First-principles data

Crystal & Space group & Theory & Result \\
\hline
La5Nb2O12 & C2/m & BEEF-vdW & average volume per atom 16.0 A^3/atom \\
CsSnCl2Br & Cm & HSE06 & compression modulus 6 GPa \\